r2SCAN+rVV10 gives triclinic C15H7NO3S (P-1, no. 2) a first-neighbor distance r(C–H) of 1.07 angstrom, a distance between nearest carbon atoms of 1.21 angstrom, a first-neighbor distance r(C–O) of 1.23 angstrom, a first-neighbor distance r(O–N) of 1.23 angstrom and a first-neighbor distance r(C–S) of 1.72 angstrom.

r2SCAN predicts that monoclinic Gd5Ru2O12 (C2/m, no. 12) has a dE_g/dP of 4.5 meV/GPa, a calculated ∂Eg/∂(ln V) of -0.73 eV, a calculated volume deformation potential of the minimum direct band gap of -0.74 eV, a fractional change in magnetic moment per fractional change in volume of 0.04 and a bulk modulus of 161 GPa.

r2SCAN gives orthorhombic SrSO3 (Pnma, no. 62) a VB1–VB2 splitting of 0.00 eV.

r2SCAN predicts that monoclinic YScFe2Ge2C (Cm, no. 8) has an elastic tensor component C44 of 101 GPa, an elastic tensor component C55 of 67.2 GPa, an elastic tensor component C66 of 65.8 GPa, an elastic tensor component C15 of 17.1 GPa, an elastic tensor component C25 of 3.4 GPa and an elastic tensor component C35 of -2.7 GPa.

r2SCAN gives tetragonal RbAcTa2O7 (P4/mmm, no. 123) a VB1–VB2 splitting of 0.00 eV.

r2SCAN predicts that orthorhombic Sc2HfPt3 (Immm, no. 71) has a lightness in the CIE L*a*b* color space of 78, a CIELAB a* of -1, a b* value of 6 and a CIE 1976 a,b chroma of 7.

r2SCAN+rVV10 predicts that monoclinic Cs3Ce2NpTe6 (C2/m, no. 12) has a volume of 41.8 Å3/atom.

r2SCAN gives Zn3Al (Pmmm) an elastic tensor component C11 of 108 GPa, an elastic tensor component C12 of 49.2 GPa, an elastic tensor component C13 of 103 GPa, an elastic tensor component C22 of 159 GPa, an elastic tensor component C23 of 53.0 GPa and an elastic tensor component C33 of 118 GPa.

r2SCAN predicts that tetragonal Li2Ca2Ta3O10 (I4/mmm, no. 139) has an ε′(633 nm) of 2.1 and an imaginary dielectric function ε2(633 nm) of 0.16.

HSE06 predicts that cubic Fr2AgInCl6 (Fm-3m, no. 225) has a calculated band gap Eg of 2.39 eV.

r2SCAN+U gives orthorhombic PbCuTe2O7 (Pbcm, no. 57) a number of electrons in occupied 6s states per Pb atom of 1.9, a barycentre of the filled part of the Pb 6s band referenced to the valence band edge Ev of -5.32 eV, a number of electrons in occupied 6p states per Pb atom of 0.8, a barycentre of the filled part of the Pb 6p band referenced to the valence band edge Ev of -2.87 eV, a number of electrons in occupied 3d states per Cu atom of 9.2 and a barycentre of the filled part of the Cu 3d band referenced to the valence band edge Ev of -3.11 eV.

r2SCAN gives rhombohedral CoIrPt2 (R3m, no. 160) a mass density of 18.9 g/cm3.

r2SCAN+U predicts that monoclinic Sr2Ni(SeO3)2Cl2 (P21/c, no. 14) has a Pugh's ratio B/G of 2.08, a longitudinal wave speed cL of 4.71 km/s, a S-wave velocity VS of 2.55 km/s, an average acoustic velocity of 2.84 km/s, a Debye temperature θD of 334 K and a theoretical minimum κL of 0.85 W/(m K).

r2SCAN predicts that Y2AuGa3 (P3m1) has a ρλ along the worst axis of 101 ×10⁻¹⁶ Ω m².

r2SCAN predicts that rhombohedral Nb2Fe3Ge (R-3m, no. 166) has a number of electrons in occupied 4p states per Ge atom of 3.1 and a normalized first moment of the occupied Ge 4p projected density of states about EF of -4.24 eV.

r2SCAN predicts that MgAl2GeN4 (I-42m) has a rigidity modulus of 109 GPa, a Young's modulus (Y) of 275 GPa, a Poisson's ratio σ of 0.26, a mass density of 3.89 g/cm3, a bulk modulus of 189 GPa and a Ranganathan–Ostoja-Starzewski anisotropy index of 1.4.